RuNi8 (#139) was studied in rev-vdW-DF2 (remark: doubtful: it includes the strain energy of another functional's geometry), where its formation enthalpy equals 0.05 eV/atom.

As2OSe2 (#12) was studied in SOGGA (remark: doubtful: it includes the strain energy of another functional's geometry), where its formation enthalpy equals -0.41 eV/atom.

Within DFT-PBEsol, Cs2CdTe2 (#72) is found to have a formation enthalpy of -0.89 eV/atom.

Within r2SCAN+D3(BJ), Mg2Cd2S3Te (P3m1) is found to have a formation enthalpy of -1.13 eV/atom.

Within r2SCAN+D3(BJ), a two-dimensional structure of h-W2N3 (1 layer) is found to have a formation enthalpy of -0.16 eV/atom.

wolframite-type GaTaO4 (P2/c) was studied in SCAN+rVV10 (remark: doubtful: it includes the strain energy of another functional's geometry), where its formation enthalpy equals -2.74 eV/atom.

Within DFT-r2SCAN, Hf3Ti3CuTe2 (#189) is found to have a formation enthalpy of -0.36 eV/atom.

A two-dimensional structure of Sn3S2Se4 (#12) (1 layer) was studied in SevenNet-0+D3(BJ) (machine-learned potential), where its formation enthalpy equals -0.38 eV/atom.